* Sr2TaO4 (I4/mmm): r²SCAN+rVV10 photon-energy span of the optically clear window above the lowest-lying plasmon mode 2.97 eV, width of the energy window where the principal components of Re ε differ in sign 0.18 eV, CIELAB chroma C*ab 36, L* value 40, CIELAB a* 29, colour coordinate b* 20
* cubic Cs2NaSbCl6: HSE06 hybrid DFT calculated energy gap 3.88 eV